Computed values

Compound	Case	Functional	Remark	Reaction energy ΔE for taking up the ligand [eV]
amorphous-phase Al2O3, θ(F) = 7.2 nm⁻²	reaction Al* + F* + Si(CH3)3(OCH3)(g) → Al(OCH3)* + SiF(CH3)3(g) at a top Al atom (originally bonded to 2 O and 2 F), 1.11 nm² cell	r²SCAN+rVV10	not checked against measurements; one patch of a glass that a learned potential made; the surface is metastable, as it has a lower form	-0.46
clean rutile TiO2(110) surface	reaction Ti* + Hhfac(g) → Ti(hfac)* + H* (on O) at a top Ti atom (originally bonded to 5 O), 1.15 nm² cell	rev-vdW-DF2//r²SCAN+rVV10	not checked against measurements; sensitive to the slab's thickness	-1.78
α-AlF3(01-12) with one added AlF3 unit	reaction Al(acac)* + F* + Hacac(g) → Al(acac)2* + HF(g) at the added Al atom (originally bonded to 5 F), 1.92 nm² cell	HSE06-D3(BJ)//r²SCAN+rVV10	not checked against measurements; a state may be metastable	-0.76
amorphous HfF4 model	reaction HfCl2* + F* + HCl(g) → HfCl3* + HF(g) at a top Hf atom (originally bonded to 6 F), 1.39 nm² cell	ωB97M-V//r²SCAN+rVV10	not checked against measurements; a state may be metastable; one site of one small amorphous model	0.43
amorphous ZrF4	reaction Zr* + F* + HCl(g) → ZrCl* + HF(g) at a top Zr atom (originally bonded to 6 F), 1.39 nm² cell	HSE06-D3(BJ)//r²SCAN+rVV10	not checked against measurements; one site of one small amorphous model	0.18
fluorinated β-Ga2O3(010), with 11.6 F per nm²	reaction GaBr2* + F* + SiBr4(g) → GaBr3* + SiFBr3(g) at a top Ga atom (originally bonded to 3 F and 2 O), 1.37 nm² cell	RPBE//r²SCAN+rVV10	not checked against measurements; a state may be metastable; the surface is metastable, as it has a lower form	-0.89
HfF4(100) with one added HfF4 unit	reaction Hf(acac)* + F* + Hacac(g) → Hf(acac)2* + HF(g) at the added Hf atom (originally bonded to 6 F), 1.52 nm² cell	r²SCAN+rVV10	not checked against measurements	-0.56
m-ZrO2(-111) fluorinated to 18.0 F per nm²	reaction Zr(OCH3)* + F* + CH3OH(g) → Zr(OCH3)2* + HF(g) at a top Zr atom (originally bonded to already come out onto the surface, 6.4 Å from its site, and has 6 F), in a rebuilt form of the surface, 1.33 nm² cell	ωB97M-V//r²SCAN+rVV10	not checked against measurements; includes a rearrangement of the surface; the surface has many rebuilt forms, and lower ones may exist; the surface is metastable, as it has a lower form	-0.09
In2O3 (bixbyite), (111) surface, no adsorbates	reaction In(dmae)* + Hdmae(g) → In(dmae)2* + H* (on O) (dmae = 2-dimethylaminoethoxide) at a top In atom (originally bonded to 5 O), 1.78 nm² cell	rev-vdW-DF2//r²SCAN+rVV10	not checked against measurements; a state may be metastable	-0.73
Cl-terminated (-111) surface of monoclinic HfO2 with 9.2 Cl atoms per nm²	reaction Hf(HCOO)3* + Cl* + HCOOH(g) → Hf(HCOO)4* + HCl(g) at a top Hf atom (originally bonded to 4 O and 3 Cl), 1.31 nm² cell	rev-vdW-DF2//r²SCAN+rVV10	not checked against measurements; includes the strain of a crowded layer; may include a rearrangement of the surface	-0.76
amorphous GaF3 model	reaction GaCl* + F* + SiCl4(g) → GaCl2* + SiFCl3(g) at a top Ga atom (originally bonded to 5 F), 1.39 nm² cell	RPBE//r²SCAN+rVV10	not checked against measurements; a state may be metastable; one site of one small amorphous model	-0.38